Simulation summary

PBEsol gives Pd incorporated on the Au sublattice in Au3Cu2Zn3 intermetallic (space group P-62m, #189) (site fraction 1/9) a substitution energy of -0.5 eV.

AM05 predicts that Co5Cu2 intermetallic (space group Immm, #71) (remark: doubtful: it includes the strain energy of another functional's geometry) has an energy of formation of 0.1 eV/atom.

HSE06 predicts that the strontium cerium iodide SrCeI4 (space group C2/c, #15) has a largest spin moment on one atom of 0.997 μB.

HSE06 gives Ni substituting for In (site 1 of 2) in bixbyite In2O3 (space group Ia-3) (1 in 16) (remark: doubtful) a calculated widest gap near the Fermi level of 1.142 eV. As measured, undoped In2O3 (cubic, Ia-3) has a band gap of 2.6 eV (indirect, forbidden).

r2SCAN predicts that Ca2Pd2Au3 intermetallic (space group C2/m, #12) has a lattice constant a of 9.760 Å, a lattice constant b of 4.479 Å, a lattice constant c of 7.012 Å, a density of 10.36 g/cm³, a mean distance to the nearest neighbour of 2.754 Å and a β of the conventional cell of 112.4 °.

MACE-MPA-0 (machine-learned potential) predicts that Mn2CoRh5Al8 intermetallic (space group I4/mmm, #139) has a shear modulus (Hill average) of 93.02 GPa, a Young's modulus (Hill average) of 231.2 GPa, a highest zone-centre vibration of the computed cell of 345.1 cm⁻¹, an energy of mixing from MnCo3Al4 and MnRh3Al4 in the P4/mmm structure of 9.143 meV/atom, a Poisson's ratio (Hill average) of 0.243 and a longitudinal speed of sound in a polycrystal of 6.215 km/s.

HSE06 predicts that Au substituting for Co (site 2 of 2) in Co2Si (space group Pnma) (1 in 16) has a density of states within about 0.4 eV of the Fermi level of 0.260 states/eV per atom, a spin polarisation near the Fermi level of -5.58 %, a net spin moment of the cell of 14.57 μB and a largest spin moment on one atom of 1.603 μB.

r2SCAN+D3(BJ) predicts that the (0 0 1) face of GaAl2PAs2 (space group Immm, #71) (5.7 Å thick film) has a density of states within about 0.2 eV of the Fermi level of 0.454 states/eV per atom.

PET-OMat-S (machine-learned potential) gives the strontium lead sulfide Sr4PbS5 (space group I4/m, #87) an energy of formation of -1.8 eV/atom.

r2SCAN gives BaZnP (space group C2/m) a volume of 28 Å³/atom.

HSE06 gives Ba8S7O (space group P-3m1, #164) a calculated band gap of 2.8 eV.

r2SCAN predicts that the (0 1 0) face of iridium tin selenide IrSnSe (space group P2_1/c, #14) (9.5 Å thick film) has a mean distance to the nearest neighbour of 2.477 Å, a distance between the film's outermost nuclei of 8.242 Å and a shortest distance between two atoms of 2.353 Å.

r2SCAN gives Cr substituting for Si in β-Si3N4 (space group P63/m) (1 in 12) a calculated widest gap near the Fermi level of 1.304 eV and a calculated gap between filled and empty levels of 1.245 eV. Measurements on undoped Si3N4 (amorphous) find a band gap of 5.0 eV (approximate value).

r2SCAN predicts that the (110) surface of Zn2CdO3 (space group Cmc21) (10.1 Å film) has an ionization energy of 5.8 eV.

r2SCAN gives Nb3In (space group P4/mmm) a lattice constant a of 3.435 Å and a lattice constant c of 6.391 Å.

HSE06 predicts that FeTeO3F (space group P2_1/c, #14) (remark: not the ground state) has a shortest distance between two atoms of 1.872 Å.